First-principles data

Formula & Space group & Theory & Result \\
\hline
Cl1 Cr1 O8 S2 & C2/m, No. 12 & r2SCAN+U+rVV10 & net magnetic moment μ 0.06 μB per atom \\
Br2 I1 Zr1 & Ama2, No. 40 & r2SCAN+rVV10 & average volume per atom 33.5 Å³/atom \\
Al3 La4 Zn1 & R$\bar{3}$m, No. 166 & r2SCAN & ⟨V$_{Bader}$⟩(La) 25.6 Å3; ⟨V$_{Bader}$⟩(Zn) 26.0 Å3; ⟨V$_{Bader}$⟩(Al) 30.7 Å3 \\
Al1 O4 V1 & I$\bar{4}$, No. 82 & r2SCAN shifted to the HSE06 gap & direct absorption onset at α = 1 μm⁻¹ 5.18 eV; calculated absorption onset energy minus bandgap 0.17 eV; direct absorption onset at α = 10 μm⁻¹ 5.21 eV; α$_{direct}$ at λ = 589 nm 0.00 per μm; limiting efficiency of a 0.5-micrometre-thick solar cell based on the direct absorption spectrum 0.0 % \\
Pd1 Rh3 Sb2 & Pmc2$_1$, No. 26 & r2SCAN & hyperbolic window width 0.00 eV; mean imaginary part of the interband dielectric function from 800 to 2500 nm 37 \\
Fe1 Gd1 H6 Na1 & F$\bar{4}$3m, No. 216 & r2SCAN & calculated bandgap energy 2.01 eV \\
I2 K1 Tl1 & R$\bar{3}$m, No. 166 & r2SCAN+rVV10 shifted to the HSE06 gap & long-wavelength refractive index 2.01; high-frequency dielectric constant 4.06; optical constant n at 589 nm 2.10; long-wavelength birefringence 0.002; birefringence value (Δn) at λ = 589 nm 0.001; Abbe number V$_d$ 16 \\
La1 Ru1 Zn1 & P2$_1$/c, No. 14 & r2SCAN & average Bader charge of La 1.27 e; average Bader charge of Ru -1.07 e; average Bader charge of Zn -0.20 e \\
Au4 Cu4 Pd5 & I4/m, No. 87 & r2SCAN & L* 82; CIELAB a* 1; b* 5; chroma (C*$_{ab}$) 5 \\
C6H5ClN6 & Pc & r2SCAN+rVV10 shifted to the HSE06 gap & long-wavelength refractive index 1.80; high-frequency dielectric constant 3.25; optical constant n at 589 nm 1.85; long-wavelength birefringence 0.300; birefringence value (Δn) at λ = 589 nm 0.335; Abbe number V$_d$ 22 \\
Ru1 Sn4 Sr1 & I4/mcm, No. 140 & r2SCAN & ΔE$_f$ -0.30 eV per atom \\
Tl2CeAg2Se4 & C2/m & r2SCAN+rVV10 & conduction-band effective mass along b 18 m_0 \\